First-principles data

Within r2SCAN+rVV10, Bi$_3$GaS$_3$Te$_2$Se (Pm) is found to have a density of 6.514 g/cm³, a mean distance to the nearest neighbour of 2.648 Å, a lattice constant a of 7.015 Å, a lattice constant b of 4.079 Å, a lattice constant c of 10.45 Å and a β of the conventional cell of 106.0 °. the Ti-Nb-Mo compound TiNb$_3$Mo$_5$ (Imm2) was studied in DFT (r2SCAN), where its density equals 9.062 g/cm³, its mean distance to the nearest neighbour equals 2.730 Å, its lattice constant a equals 3.194 Å, its lattice constant b equals 9.624 Å, its lattice constant c equals 9.612 Å and its mean distance from Nb to its 14 nearest neighbours equals 2.977 Å. Co$_6$Si$_3$Ge (Cm) was studied in DFT (r2SCAN), where its density equals 7.332 g/cm³, its mean distance to the nearest neighbour equals 2.270 Å, its lattice constant a equals 11.45 Å, its lattice constant b equals 3.764 Å, its lattice constant c equals 6.524 Å and its β of the conventional cell equals 124.7 °. Within hybrid DFT (HSE06), Co$_3$RhAs$_4$P$_4$ (P1) is found to have a density of 6.798 g/cm³, a mean distance to the nearest neighbour of 2.247 Å, a lattice constant a of 5.730 Å, a lattice constant b of 5.746 Å, a lattice constant c of 5.773 Å and a mean distance from Rh to its 7 nearest neighbours of 2.409 Å. the indium manganese molybdenum oxide In$_2$MnMoO$_6$ (R3) was studied in DFT (r2SCAN), where its density equals 6.541 g/cm³, its mean distance to the nearest neighbour equals 2.071 Å, its lattice constant a equals 5.420 Å, its lattice constant c equals 14.27 Å and its mean distance from In to its 6 nearest neighbours equals 2.203 Å. the strontium magnesium copper fluoride SrMgCuF$_8$ (Cm) was studied in DFT-PBEsol, where its density equals 3.635 g/cm³, its mean distance to the nearest neighbour equals 1.927 Å, its lattice constant a equals 9.310 Å, its lattice constant b equals 7.358 Å, its lattice constant c equals 4.595 Å and its β of the conventional cell equals 108.1 °. TiSnSi$_2$O$_8$ (Pmmm) was studied in DFT (r2SCAN), where its density equals 5.028 g/cm³, its mean distance to the nearest neighbour equals 1.852 Å, its lattice constant a equals 2.865 Å, its lattice constant b equals 6.324 Å, its lattice constant c equals 6.394 Å and its mean distance from Ti to its 6 nearest neighbours equals 1.930 Å. Within DFT (r2SCAN), Sc$_6$Te$_4$S (C2/m) is found to have a density of 4.880 g/cm³, a mean distance to the nearest neighbour of 2.640 Å, a lattice constant a of 7.080 Å, a lattice constant b of 11.99 Å, a lattice constant c of 6.971 Å and a β of the conventional cell of 110.9 °.